{"formula": "zinc-blende CdTe", "sg": "F-43m", "case": "interstitial H next to interstitial H, charge 0, D2d symmetry, local vibrational mode: the 2nd highest of 5, mainly a rattling of the whole H2 molecule, 2-fold degenerate", "xc": "r2SCAN", "harmonic frequency ω [cm-1]": 480, "harmonic frequency calculated in the 64-atom host supercell with one k-point [cm-1]": 491, "harmonic frequency with both H atoms of the defect replaced by D [cm-1]": 341}
{"formula": "H at an O vacancy site in amorphous Sn Zn oxide with Sn and Zn in the atomic ratio 1:2", "case": "H bound to Sn/Zn at 1.79/1.88 Å, q = 0, no O closer to H than the one at 2.52 Å", "xc": "r2SCAN", "remark": "a learned potential made the glass", "net atomic charge of H from Bader analysis [e]": -0.46}
{"formula": "Ga_Si in ZrSi2(021) (Si-terminated, top-plane site)", "case": "cell axes ordered c < a < b", "xc": "rev-vdW-DF2", "z(Ga) − z(top atoms of clean surface) [Å]": 0.26, "distance of Ga from the ideal lattice position [Å]": 0.26, "closest gallium–silicon contact distance [Å]": 2.52, "closest gallium–zirconium contact distance [Å]": 2.89, "QTAIM charge of Ga [e]": -0.36, "largest shift in a host atom's position [Å]": 0.08}
{"formula": "hydroxylated alpha-Al2O3 (0001) carrying 15.3 × 10¹⁴ bridging OH/cm²", "case": "band of the bend of CH bonded to two C and Ru (the 2nd highest in wavenumber of 7 such; one mode per cell) at the reacting site after the step Ru(chd)(CO)3 → Ru(chd)(CO)2* + CO (chd = 1,3-cyclohexadiene), cell covering 1.4 square nanometres", "xc": "rev-vdW-DF2", "remark": "not checked against measurements; the product may have lower forms", "I_IR per cell (E ⊥ surface) [km/mol]": 0.7}
{"formula": "monoclinic (P21/c) ZrO2 with La on 3.12% of the cation sites and V on 3.12% of the cation sites", "case": "stress-free, one quasi-random Zr30LaVO64 cell", "xc": "LDA", "remark": "not checked against measurements", "smallest of the three pseudocubic lattice parameters [Å]": 5.090, "b_pc (a_pc ≤ b_pc ≤ c_pc) [Å]": 5.192, "longest pseudocubic axis [Å]": 5.230}
{"formula": "subsurface interstitial H under the Mo(100) surface", "case": "the most weakly bound atom of an adsorbed layer of 15.1 H atoms/nm² (12 per cell), with the others left on the surface, most stable site up to 2.15 Å deep", "xc": "rev-vdW-DF2", "remark": "this method missed its lab check on pure metals", "energy relative to adsorbed H [eV]": 1.00}
{"formula": "clean MgO(100)", "case": "ordered monolayer of the phosphonic acid C6H7O3P (R-PO(OH)2 → RPO3H* + H*, R = phenyl, H* on a surface anion), packing density 3.79 molecules/nm², 2 per supercell", "xc": "rev-vdW-DF2", "remark": "this kind of calculation missed its lab check; such tilts were far too large; protons moved, so the layer isn't quite the equation's product; the molecules pull a cation off the surface, and may etch it", "average angle between the molecular tails and the surface normal [°]": 17}
{"formula": "COOH adsorbed on Ru(0001) precovered with 0.6 cymene per nm²", "case": "1.59 nm² cell, cymene: p-cymene", "xc": "rev-vdW-DF2", "remark": "this method missed its lab check on clean surfaces; the clean surface's cell may differ in width", "weakening of adsorption relative to the clean surface (positive if weaker) [eV]": -0.13}
{"formula": "clean Ge(001)-2×1", "case": "band of the symmetric Ge-H stretch of GeH3 bonded to Ge (one mode per cell) at the reacting site after the step GeH4(g) → GeH3* + H* (at the two atoms of one dimer (bare Ge and bare Ge)), 2.6 nm² cell", "xc": "PBEsol", "remark": "not checked against measurements; the product may have lower forms; rough, from few k-points", "I_IR per cell (in-plane, x + y) [km/mol]": 66}
{"formula": "AlN (wurtzite), In content 8.33% and Lu content 8.33% of cation sites", "case": "σ = 0, Al40In4Lu4N48 SQS (one configuration), homogeneous P reversal, wurtzite → h-BN-like → inverted wurtzite", "xc": "r²SCAN+rVV10", "remark": "not checked against measurements", "polarization switching barrier [meV per formula unit]": 252.8, "energy difference between the reversed and initial states at fixed dopant positions [meV per formula unit]": 4.5, "P_sp (half the switching charge along c) [μC cm⁻²]": 126.6}
{"formula": "amorphous InZnO_x (In/Zn = 2/1)", "case": "In atom (bonded to 4 O; to 5 O without the defect; 2.06 Å from the defect) at an O vacancy (charge +2; the missing O was bonded to 2 In and 1 Zn; nearest metals In at 2.1 Å, Zn at 2.4 Å, In at 3.0 Å, Zn at 3.0 Å and In at 3.2 Å)", "xc": "HSE06 on r²SCAN geometries", "remark": "such values missed their lab check, which had only other elements; a learned potential made the glass; includes a lasting rearrangement of the glass", "C_Q (e²qQ/h) of ¹¹⁵In [MHz]": -325}
{"formula": "MeCpH(ads) → MeCp(ads) + H(ads) on Rh(100)", "case": "MeCpH: 1-methylcyclopentadiene", "xc": "rev-vdW-DF2", "C-H bond length in the transition state (breaking bond) [Å]": 1.30, "ν_imag of the transition state (magnitude, slab frozen) [cm-1]": 146, "net charge on the adsorbate at the saddle point (Bader partitioning) [e]": -0.14, "ZPVE correction to the forward barrier height [eV]": -0.10}
{"formula": "substitutionally I-doped w-CdSe (P6_3mc), I on 6.25% of the Se sites, 1.1×10²¹ cm⁻³", "case": "regular array of uncharged dopant atoms, r2SCAN+rVV10-optimized cell of the undoped host, spin-orbit effects omitted", "xc": "HSE06 on r²SCAN geometries", "remark": "not checked against measurements", "n/N_D": 1, "calculated E_g (undoped host) [eV]": 1.565}
{"formula": "sellaite (magnesium fluoride)", "case": "W_i defect", "xc": "r²SCAN with HSE06 band edges", "remark": "a lower state may be missing; spin-orbit coupling matters here, and is left out; less sure for a partly filled d or f shell; a charge may not be stable; the host's gap may be too narrow", "(-/2-) double acceptor level above the valence band [eV]": 9.22, "(-/2-) double acceptor level below the conduction band [eV]": 0.24}
{"formula": "baddeleyite (zirconium dioxide)", "case": "Cr_Zr defect, charge -2, spin 2, about C1 symmetry, nucleus: O with 1 Cr at 2.00 Å and 2 Zr at 2.00 to 2.10 Å, 2.0 Å from the atom with the most spin", "xc": "HSE06", "integrated p spin density inside the atomic PAW sphere [electrons]": -0.008}
{"formula": "hafnon (hafnium silicate)", "case": "Ni_Hf defect, chemical potentials referenced to the elemental phases", "xc": "r²SCAN with HSE06 band edges", "remark": "not checked against measurements", "defect formation energy at mid-gap [eV]": 8.80, "favoured charge state with the Fermi energy at the middle of the band gap [e]": -2}